Simulation summary

crystal  space group  system  method  result
AuMgO$_{2}$  Cmmm, no. 65  -  PBEsol  density of states within about 0.4 eV of the Fermi level 0.249 states/eV per atom; shear modulus (Hill average) 55.78 GPa; Young's modulus (Hill average) 148.6 GPa; Poisson's ratio (Hill average) 0.332; longitudinal speed of sound in a polycrystal 5.015 km/s; transverse speed of sound in a polycrystal 2.514 km/s
CrCu$_{8}$  I4/mmm, no. 139  -  PET-OMat-S (machine-learned potential)  energy of formation 0.11 eV per atom
CN$_{2}$NbTi$_{2}$  I4mm, no. 107  -  r²SCAN+D3(BJ)-ATM  density of states within about 0.2 eV of the Fermi level 0.311 states/eV per atom
(110) Al$_{2}$CoFe surface  Fm$\bar{3}$m, no. 225  t$_{film}$ = 10.0 Å  LDA  density of states within about 0.2 eV of the Fermi level 1.109 states/eV per atom; spin polarisation near the Fermi level -36.30 %; largest spin moment on one atom 1.601 μB